Calculated properties

the first intermediate in the aqueous cleavage of the Ti-N bond of Ti(NH2)3-NHTi(NH2)3 (a cluster model of a nitrogen-rich nitride of Ti) by HO2⁻ (keeping its O-O bond), 3 further explicit waters, etchant at 1 mol/L, a path on which the metal first binds the new group; at this point: with the bond whole and a new group other than water on the metal by B3LYP-D4/C-PCM -> internuclear distance of the scissile Ti–N bond to the leaving group 2.136 Å